According to HSE06, monoclinic intermetallic Hf4Ti4NiPd3 (Pm, monoclinic) (remark: doubtful: it includes the strain energy of another functional's geometry) has an excess enthalpy over a mechanical mixture of Pnma HfTiNi and Pnma HfTiPd of 2.615 meV/atom.